Simulation summary

## Pd2Ag7 (P-31m), Mg substituting for Ag (next to 10 Ag and 2 Pd), 1 in 21
r2SCAN+D3(BJ)-ATM+SOC results
remark: doubtful: it includes the strain energy of another functional's geometry
substitution energy: -0.55 eV

## InSbSe2 (R-3m), Br substituting for Se, 1 in 14
rev-vdW-DF2 results
remark: doubtful: it includes the strain energy of another functional's geometry
substitution energy: -0.08 eV

## ZrPS (C2/m), Se(S), 1 out of 10
rMS-RPBEl results
remark: doubtful: it includes the strain energy of another functional's geometry
substitution energy: 0.48 eV

## stannite CZGS (I-42m), Ga(Ge), 1 out of 5
r²SCAN results
substitution energy: -0.95 eV

## Ti2PdAl8 (P4/mmm), Mg substituting for Ti, 1 in 8
GGA-PBEsol results
remark: doubtful
substitution energy: 1.52 eV

## CsNaTiO3 (Cmcm), Br substituting for O (6-fold site), 1 in 24
LDA results
remark: doubtful: it includes the strain energy of another functional's geometry
substitution energy: 4.55 eV

## Sn3Ge3Si2 (Pm), Sb substituting for Sn (next to 3 Ge and 1 Sn), 1 in 12
r²SCAN results
substitution energy: 0.55 eV

## Hf2Ta2CN3 (P-3m1), substitutional vanadium impurity at the tantalum site, 1 out of 8
HSE results
substitution energy: 0.71 eV